First-principles data

Within rMS-RPBEl, Sc₂CH₂ (space group P-3m1) (+1% (0001) biaxial strain) is found to have a N(E) within ~0.2 eV of EF of 0.121 states/eV per atom, an energy relative to the unstrained structure of 1.654 meV per atom and a mean in-plane normal stress in the tension-positive convention of 2.643 GPa.

BeHg3S2Se2 (space group Fmm2) (+2% biaxial strain in the (001) plane) was studied in HSE06 hybrid DFT, where its cell volume per atom equals 24.3 Å^3/atom.

Within PET-OMAD-S (machine-learned potential), Cd₃HgSTe₃ (space group Pm) is found to have a cell volume per atom of 31.8 Å^3/atom.

Within BEEF-vdW, HgAlTeI (space group P3m1) is found to have an orientationally averaged effective hole mass (harmonic average) of 1.023 mₑ.

Within PET-MAD-S 1.6 (machine-learned potential), Ta2WMo3 (space group Amm2) is found to have a G_VRH of 85.82 GPa, a Hill-averaged Young's modulus of 223.1 GPa, a Poisson's ratio (Voigt–Reuss–Hill average) of 0.300, a longitudinal wave velocity of the polycrystalline aggregate of 4.623 km/s, a speed of sound (shear waves, polycrystal) of 2.473 km/s and a Debye temperature (elastic) of 323.4 K.

Ga₂Al₂N₃Sb (space group Cmm2) was studied in SCAN (remark: doubtful: it includes the strain energy of another functional's geometry), where its formation energy per atom equals -0.32 eV per atom.

Within GGA-PBEsol, InGeSn4Te6 (space group C2/m) is found to have a bulk modulus K of 48 GPa.

Sn3Bi2Se6 (space group P-31m) was studied in r2SCAN meta-GGA, where its ρ equals 6.339 g/cc, its mean nearest-neighbour (NN) spacing equals 2.982 Å, its a-axis lattice constant equals 7.158 Å, its unit-cell parameter c equals 7.368 Å and its average distance from Bi to its 6 nearest neighbors equals 2.966 Å. Experiment gives Sn3Bi2Se6 (cubic, Fm-3m) a density of 6.5578 g/cm³ (calculated from X-ray cell).